DFT results

* TbNi2B2C(100) (space group I4/mmm), slab thickness = 5.2 Å: HSE12 net magnetic moment 1.06 μB per atom
* FePd2Zn(110) (space group P4/mmm), slab thickness = 7.8 Å: hybrid DFT (HSE06) net magnetic moment 0.92 μB per atom
* Co8N (space group Fm-3m), (111) surface, 8.2 Å film: HISS (remark: doubtful: the run may have ended in a false, metastable or unconverged electronic or spin state) net magnetic moment 1.67 μB per atom
* FeBi2SnO6 (space group P21/c): DFT (PBEsol) net magnetic moment 0.40 μB per atom
* DySI (space group Pmmn), 2D sheet, 1 ML: BEEF-vdW (remark: not the ground state) net magnetic moment 1.67 μB per atom
* VNbO4 (space group I41/a): DFT (PBEsol) net magnetic moment 0.33 μB per atom
* PdNiCu2 (space group R-3m): DFT (PBEsol) net magnetic moment 0.02 μB per atom
* HfFe4Ni (space group F-43m): DFT (PBEsol) net magnetic moment 1.23 μB per atom
* AuCrTe2 (space group R-3m): hybrid DFT (HSE06) net magnetic moment 0.75 μB per atom
* Co5PtNi2 (space group Cm): DFT (r2SCAN) net magnetic moment 1.40 μB per atom
* Pt4Ni4Ga (space group I4/mmm): DFT (r2SCAN) net magnetic moment 0.40 μB per atom
* MnWIr6 (space group P-6m2): DFT (LDA) (remark: not the ground state) net magnetic moment 0.29 μB per atom